Calculated properties

crystal & space group & case & functional & remark & result \\
\hline
amorphous Al2O3 with 7.2 OH per nm² & - & reaction MoCl5 → MoCl4* + Cl* at a full inhibitor layer of methanesulfonic acid (bound by MeSO3H + OH* → CH3SO3* + H2O; 3.6 per nm²), less one molecule per cell,, 1.11 nm² cell, gas at 10 Pa & transition-state theory on HSE06-D3(BJ)//r²SCAN+rVV10 & not checked against measurements; an unconfirmed saddle; one patch of a glass that a learned potential made; the product can fall back, so it assumes a further step that takes 1 s; the slab has a lower form; with estimated vibrations & log10 of the net turnover frequency in s⁻¹ at 250 °C, neglecting competing reactions 2.5; log10 of the net turnover frequency in s⁻¹ at 400 °C, neglecting competing reactions -1.1; log10 of the net turnover frequency in s⁻¹ at 550 °C, neglecting competing reactions -3.4 \\
indium arsenide & - & Ba at the In position (Ba_In) & r²SCAN+rVV10 with HSE06 band edges & not converged with the cell's size; spin-orbit coupling matters here, and is left out; this method missed its lab check & (+/0) level relative to the valence band maximum 0.20 eV; (+/0) level's depth below the conduction band minimum 0.22 eV \\
phosphorus-doped oxide (PSG) with 1 P per 8 Si (Si32P4O74 cell) & - & one N2 molecule, guest stationary in the most stable position of one cell, its centre 3.25 Å from the nearest atom of the empty glass, nearest guest–host pair N–O at 3.13 Å & r²SCAN+rVV10 & the glass is a bond-switching model & q_Bader(molecule) 0.00 e; intramolecular bond distance 1.112 Å; largest shift in position of a host atom 0.03 Å; distortion energy of the glass matrix 0.00 eV \\
loss of one O atom from adsorbed MoOBr3 to the Mo(110) surface, leaving MoBr3* and O* & - & - & harmonic transition-state theory on RPBE//rev-vdW-DF2 & a reactant or product has no intact minimum; further bonds break past the saddle & log10(kf/s⁻¹) at 200 °C 5.8; log10(kf/s⁻¹) at 300 °C 7.0; log10(kf/s⁻¹) at 400 °C 7.8 \\
the gas-phase reaction TiCl3(NEtMe) → TiCl3(NHMe) + C2H4 & - & - & transition-state theory on CCSD(T)//PBE0-D3(BJ) & not checked against measurements & decadic logarithm of k∞ in s⁻¹ at a temperature of 200 °C -19.3; decadic logarithm of k∞ in s⁻¹ at a temperature of 300 °C -13.5; decadic logarithm of k∞ in s⁻¹ at a temperature of 400 °C -9.4 \\
PO* → O* + P* on Co/Si-terminated CoSi(100) & - & - & optB88-vdW//rev-vdW-DF2 & the same calculation in rev-vdW-DF2 missed its lab check & forward activation barrier from the adsorbed reactant 0.22 eV \\
tetragonal BTO & - & Zr at the Ba position (Zr_Ba), atoms exchanged with reservoirs of the pure elements & HSE06 & the perfect host is probably unstable at 0 K; a hybrid suits this metal reservoir poorly; not checked against measurements & midgap formation energy -1.87 eV; most stable charge state with the Fermi level at midgap 2 e; energy of formation for net charge +2 with the electron chemical potential at the VBM -5.24 eV; energy of formation for net charge +1 with the electron chemical potential at the VBM -1.97 eV \\
the aqueous cleavage of the Ge-Ge bond of GeH2(GeH3)-GeH3 (a cluster model of germanium) by water (helped by F⁻) & - & 3 further explicit waters, etchant at 1 mol/L, direct path with no adduct & PBE0-D3(BJ)/SMD//B3LYP-D4 & this method missed its lab check; ωB97M-V's barriers for Ge and SiGe are far above those from measured etch rates & largest free energy barrier at 25 °C measured from the reactants or any preceding minimum 149.2 kJ/mol; log₁₀(k_TST/s⁻¹) per bond (25 °C, [etchant] = 1 M) -13.3 \\
the reaction OH* → H* + O* on Rh(211) & - & - & r²SCAN+rVV10//rev-vdW-DF2 & the same calculation in rev-vdW-DF2 missed its lab check; the slab's lower magnetic state isn't used & forward activation barrier from the adsorbed reactant 0.99 eV \\
amorphous InGaZnO4 & - & O atom (bonded to 2 In, 1 Ga and 1 Zn; 2.86 Å from the defect) at an O vacancy (charge +2; the missing O was bonded to 2 In and 2 Zn; nearest metals Zn at 2.0 Å, In at 2.2 Å, In at 2.5 Å, Zn at 2.6 Å and Ga at 3.1 Å) & r2SCAN & not checked against measurements; a learned potential made the glass; includes a lasting rearrangement of the glass; without the cell's charged background, about 0.2 eV higher per unit of positive charge; with the core hole its sign may differ & initial-state ΔBE(O 1s) vs. the O mean in the defect-free film 0.99 eV; O 1s binding energy shift without final-state effects, relative to the same atom in the absence of the defect 0.51 eV \\
single titanium adatom on suspended monolayer PtS2 (1T polytype) without defects & - & adsorption minimum, periodically repeated 48-atom sheet & r²SCAN+rVV10 & - & top filled electronic level, measured from the vacuum level on the side where the atom sits -5.49 eV; LUMO energy referenced to vacuum at the atom-bearing face -4.88 eV \\
rutile germania & P42/mnm, No. 136 & missing O atom (v_O), charge 0, atom: Ge with 5 O at 1.90 to 1.94 Å, 1.8 Å from the defect & r²SCAN ΔSCF & such values missed their lab check & binding-energy shift of the Ge 2p photoemission peak from its position in the defect-free material -0.84 eV; Ge 2p initial-state CLS vs. defect-free bulk -0.23 eV; core-hole screening component of the germanium 2p XPS chemical shift vs. the defect-free crystal -0.61 eV \\
the reaction Ti(NH2)Br* → Ti(HBr)(NH)* on N/Ti-terminated TiN(100) & - & - & harmonic transition-state theory on RPBE//rev-vdW-DF2 & - & log10(kf/s⁻¹) at 200 °C -15.3; log10(kf/s⁻¹) at 300 °C -10.0; log10(kf/s⁻¹) at 400 °C -6.3; log10 of the reverse rate constant in s⁻¹ at 300 °C 12.0 \\
wurtzite AlN with Mg on 16.7% of the cation sites and Si on 16.7% of the cation sites & - & (0001) film at -3% biaxial strain, one quasi-random Al32Mg8Si8N48 cell & r²SCAN+rVV10 & this method missed its lab check & ε∞,⊥ 4.17; ε∞ (E ∥ c) 4.44 \\
vacuum-separated HfO2 (101) slab containing 3 cation planes and constructed from the tetragonal structure (space group P42/nmc) & - & hkl in the 3.6 × 3.6 × 5.2 Å cell setting, 4 H2O/45 Å² adsorbed on each face & PBEsol on r²SCAN+rVV10 geometries & not checked against measurements & ΔE_bulk of the parent phase relative to the m-phase (P21/c) 134.8 meV per cation \\
gallium phosphide & F-43m, No. 216 & γ-line for a rigid shift of 1/6[11-2] on the (111) plane, glide set, biaxially stretched by 2% parallel to the slip plane & HSE06 on r²SCAN geometries & not checked against measurements & γ_usf with in-plane atomic positions held fixed and relaxation along the plane normal 1328 mJ/m²; generalized stacking fault energy (GSFE) at the end of the slip path, relaxed only normal to the fault plane 49.1 mJ/m² \\
a-In–Ga–Zn–O with cation ratio In:Ga:Zn = 2:1:1 & - & O atom (bonded to 2 In, 1 Ga and 1 Zn; 3.96 Å from the defect) at interstitial H (charge -1; as H on metal; nearest metals Zn at 1.7 Å, Zn at 1.8 Å, In at 2.1 Å, In at 3.1 Å and In at 3.3 Å) & LAK on r²SCAN geometries & such values missed their lab check; a learned potential made the glass; usually not the lowest form at this charge & electric quadrupole coupling constant C_Q of the O-17 nucleus 3.71 MHz \\
Mo3Ni2N & P4132, No. 213 & structure optimized with r2SCAN & PBEsol + Boltzmann transport with a constant relaxation time & the same calculation in r2SCAN missed its lab check on Hall coefficients for a constant mean free path; may not be converged & ordinary low-field Hall coefficient RH at 295 K (negative for electrons) 2.19 ×10⁻¹⁰ m³/C \\
F occupying the oxygen site in amorphous 1:1:2 In-Ga-Zn oxide & - & O site coordinated by one Ga (1.92 Å), two Zn (1.94, 2.03 Å) and one In (2.20 Å) in the pristine host, Fermi level at CBM, relative to ½F2 and ½O2 & HISS & a learned potential made the glass; not checked against measurements; one site in one model & E_form, charge state +1 -0.16 eV \\
dissociation of Al(CH3CH(CH2)CH3)F2* into AlF2* and CH3CH(CH2)CH3* on Al-terminated Al3Ti(110) & - & - & optB88-vdW//rev-vdW-DF2 & this method puts whole depositions too far uphill & energy of reaction with all species adsorbed separately 0.57 eV \\
α-cristobalite SiO2(101) with 4.9 single silanols per nm² & - & O atom (in H3O3Si; bonded to H and O; accepting an H bond from O, donating an H bond to O) of the adsorbed product of the step O-SiH3* + O3 → O-SiH2(OOOH)* (earlier: SiH3(NiPr2) binds at O-H and loses NiPr2 as HNiPr2), coverage 0.61 per nm² & r²SCAN on r²SCAN+rVV10 geometries & the product may have lower forms; less sure, as electrons probably drifted into a level that the hole pulls down & Bader charge on O in the core-hole state, including the charge of the hole -0.37 e; extra electrons in the adsorbate's Bader volumes with the core hole relative to the ground state (overestimate of charge transfer) 0.11 \\
Lu-substituted wurtzite Al0.83Sc0.17N (4.17% cation-site substitution) & - & fully relaxed Al38Sc8Lu2N48 supercell, one special quasi-random structure & r²SCAN+rVV10 & - & V/N_cation 22.33 Å^3; c/a ratio 1.568; internal parameter u averaged over the cell 0.3876 \\
gas-phase reaction Sn(NEt2)4 → Sn(NEt2)3 + NEt2 & - & - & r²SCAN-D4//PBE0-D3(BJ) & not checked against measurements & DH_298 (bond dissociation enthalpy) 189.9 kJ/mol \\
β-Si3N4(0001) with 6.0 NH2/nm² and 6.0 NH/nm² & - & band of the rock of NH2 bonded to Si (9 modes per cell), cell area 1.5 nm² & PBEsol & such values missed their lab check in r2SCAN+rVV10 & intensity-weighted average harmonic wavenumber 882 cm⁻¹ \\